Simulation summary

Calculations on the Pt_In defect in indium phosphide (charge +1, spin 1, about Cs symmetry, nucleus: In with 4 P at 2.55 to 2.59 Å, 4.18 Å from the atom with the most spin, mean of 2 alike) with HSE06 hybrid DFT (remark: the ground state is unsure; the isotropic part lacks core polarization) yield an isotropic ¹¹⁵In hyperfine coupling a of 16.3 MHz and an axial ¹¹⁵In hyperfine coupling b (A∥ = a + 2b) of 6.13 MHz.
With PBEsol on HSE06 geometries, we obtain for the Cd_In defect in cubic indium oxide (charge 0, spin 1/2, on the In site with 6 O at a mean 2.19 Å, about C2 symmetry, nucleus: In with 6 O at 2.14 to 2.23 Å, 4.33 Å from the atom with the most spin, mean of 2 alike) (remark: the isotropic part lacks core polarization) an isotropic ¹¹⁵In hyperfine coupling a of -29.1 MHz and an axial ¹¹⁵In hyperfine coupling b (A∥ = a + 2b) of -0.47 MHz.